YNiHfN3 (C2/m) | r2SCAN | density 8.95 g/cm³ | energy above competing phases 20 meV/atom | states at Fermi level 0.02 per eV per atom
LiMnAl2 (Fm-3m) | r2SCAN | density 3.36 g/cm³ | energy above competing phases 46 meV/atom | cohesive energy 3.21 eV/atom | states at Fermi level 0.38 per eV per atom
Mo-Mn-Co compound MoMnCo₂ (No. 216) | r2SCAN | density 8.83 g/cm³ | energy above competing phases 265 meV/atom | cohesive energy 4.43 eV/atom | states at Fermi level 0.72 per eV per atom
La2Mg3N4 (P21/m) | r2SCAN | density 4.90 g/cm³ | energy above competing phases 87 meV/atom | cohesive energy 4.68 eV/atom
mercury zinc telluride HgZn₂Te₃ (No. 9) | r²SCAN+rVV10 | density 6.57 g/cm³ | energy above competing phases 4 meV/atom | cohesive energy 2.34 eV/atom
lead dibromide (PbBr₂) (No. 225) | r2SCAN | density 6.09 g/cm³ | energy above competing phases 40 meV/atom | cohesive energy 2.86 eV/atom [expt.: PbBr2 (Pnma): density 6.66 g/cm³, cohesive energy 2.4 eV per atom]
Ag4 Cu4 F32 K5 Tb1 (No. 75) | HSE06 | density 3.65 g/cm³ | energy above competing phases 32 meV/atom
sodium neodymium iridium oxide NaNd₂Ir₃O₁₁ (No. 201) | r2SCAN | density 8.59 g/cm³ | energy above competing phases 45 meV/atom | states at Fermi level 0.20 per eV per atom
yttrium molybdenum nitride YMoN₂ (No. 62) | r2SCAN | density 7.37 g/cm³ | energy above competing phases -60 meV/atom | cohesive energy 6.14 eV/atom | states at Fermi level 0.08 per eV per atom
Ni2Ir2S5 (P-1) | r²SCAN+rVV10 | density 8.03 g/cm³ | energy above competing phases 23 meV/atom | cohesive energy 4.98 eV/atom
Na-Ti-Hg compound NaTiHg (No. 11) | r2SCAN | density 6.81 g/cm³ | energy above competing phases 53 meV/atom | cohesive energy 2.21 eV/atom | states at Fermi level 0.57 per eV per atom
Gd2PdAuSe5 (P-1) | r²SCAN+rVV10 | density 8.08 g/cm³ | energy above competing phases 41 meV/atom | cohesive energy 4.65 eV/atom